Calculated properties

rev-vdW-DF2 predicts that Se4 Ta1 W1 (P-6m2, no. 187) has a density of states within about 0.2 eV of the Fermi level of 0.425 states/eV per atom.

PBE+D3(BJ) gives beta′-MgAg (under 12 GPa) a density of states within about 0.2 eV of the Fermi level of 0.255 states/eV per atom, a mean Fermi velocity of 13.06 10⁵ m/s, a Drude plasma energy (mean over directions) of 8.932 eV and a resistivity times mean free path, ρλ (mean over directions) of 8.474 10⁻¹⁶ Ω m².

TPSS gives C1 Nb2 Si1 (Pmmn, no. 59) (under 3 GPa) a density of states within about 0.2 eV of the Fermi level of 0.530 states/eV per atom.

DFT-r2SCAN gives Ag5 Cu1 Sn2 (Pmm2, no. 25) (uniaxial strain ε = +1% along [010]) a density of states within about 0.2 eV of the Fermi level of 0.258 states/eV per atom, an energy relative to the unstrained cell of 0.368 meV/atom and a uniaxial stress, positive in tension of 0.695 GPa.

DFT-r2SCAN predicts that As1 Sn1 (Fm-3m, no. 225) (lattice fixed to that of SnSb) has a density of states within about 0.2 eV of the Fermi level of 0.412 states/eV per atom, a mean Fermi velocity of 12.36 10⁵ m/s, a shear modulus (Hill average) of 23.94 GPa, a Young's modulus (Hill average) of 54.02 GPa, an elastic constant C11 of 52.67 GPa and an elastic constant C12 of 9.98 GPa.

revTPSS predicts that bcc Fe (Im-3m, no. 229) has a density of states within about 0.2 eV of the Fermi level of 0.909 states/eV per atom, a mean Fermi velocity of 4.164 10⁵ m/s, a spin polarisation near the Fermi level of 47.23 % and a largest spin moment on one atom of 2.166 μB. In experiments on Fe (Im-3m), the ordered moment is 2.2 μB (for Fe, polarized neutron diffraction).

DFT-PBE predicts that B4 Mo1 (Immm, no. 71) (under biaxial strain of +2% in the (001) plane) has a density of states within about 0.2 eV of the Fermi level of 0.101 states/eV per atom, an energy relative to the unstrained cell of 12.75 meV/atom and a mean in-plane stress, positive in tension of 11.04 GPa.

vdW-DF2 gives C3 Si2 Ta1 (P3m1, no. 156) a density of states within about 0.2 eV of the Fermi level of 0.332 states/eV per atom.

DFT-PBE gives ScCd (Pm-3m) (on the lattice of ScAg) a density of states within about 0.2 eV of the Fermi level of 1.045 states/eV per atom, a mean Fermi velocity of 3.287 10⁵ m/s, a shear modulus (Hill average) of 39.43 GPa, a Young's modulus (Hill average) of 104.5 GPa, an elastic constant C11 of 119.0 GPa and an elastic constant C12 of 89.70 GPa.

DFT-PBEsol predicts that Mo1 Nb1 (Cmm2, no. 35) (-1.5% biaxial strain parallel to (001), zero out-of-plane strain) has a density of states within about 0.2 eV of the Fermi level of 0.604 states/eV per atom, an energy relative to the unstrained cell of 12.97 meV/atom and a mean in-plane stress, positive in tension of -8.247 GPa.

DFT-PBEsol predicts that L12 AuPd3 (Pm-3m) has a density of states within about 0.2 eV of the Fermi level of 1.255 states/eV per atom and a mean Fermi velocity of 2.962 10⁵ m/s.

DFT-PBEsol predicts that hexagonal close-packed Zr has a density of states within about 0.2 eV of the Fermi level of 1.010 states/eV per atom.